- amorphous HfO2, Y on Hf's site, mean over sites: HSE06 (remark: this method missed its lab check; a learned potential made the glass) vertical CTL (0 → -1) vs. VBM 2.62 eV, energy separation from the vertical 0 → -1 level up to the conduction band edge 2.99 eV
- Si3N4 glass, antimony on the silicon site (Sb_Si), mean over sites: HSE06 (remark: this method missed its lab check in oxides; a learned potential made the glass) vertical CTL (-1 → 0) vs. VBM 0.57 eV, energy separation from the vertical -1 → 0 level up to the conduction band edge 3.67 eV